DFT results

## MoWN₂ in Imm2, orthorhombic, (100) surface plane, 8.6 Å thick layer
MACE-MPA-0 (machine-learned potential) results
surface energy per unit area: 2.15 J m⁻²

## InSb in P4/nmm, tetragonal, sheet, 1 ML
PBE+D3(BJ) results
remark: doubtful
work function Φ: 4.52 eV
experiment: InSb (zinc blende, F-43m): work function 4.77 eV

## Si₂GeSn in Pm, monoclinic, Pb_Sn defect (next to 3 Ge and 1 Si), biaxial ε∥ = +1.5% in (010) ∥ {11-20}_hex of the parent lattice, 25% Pb-doped
DFT (PBEsol) results
calculated electronic gap between occupied and empty levels: 0.000 eV

## InAlSc₄N₆ in Pmmn, orthorhombic, (010) surface plane, 14.2 Å thick layer
DFT (PBE) results
calculated energy band gap: 0.54 eV

## CoMnP in Pnma, orthorhombic, (010) surface plane, 5.1 Å thick layer
DFT (PBEsol) results
work function Φ: 4.65 eV

## PtHfS₂Te₂ in Pm, monoclinic
r²SCAN+rVV10 results
DOS within ~0.2 eV of EF: 0.125 states/eV per atom

## Pb₃GeSi₃C₅ in P3m1, trigonal, neutral V_Pb defect (site 1 of 3), 36 atoms per supercell
DFT (r2SCAN) results
remark: doubtful: the moment doesn't fit the electron count, so bands are partly filled on this k-mesh
total magnetization of the cell: 2.75 Bohr magnetons
maximum local spin moment: 0.471 Bohr magnetons

## TiO₂ in C2, monoclinic, N_O defect (site 3 of 5), 1/16 substitution
SevenNet-l3i5 (machine-learned potential) results
energy of substitution: 4.67 eV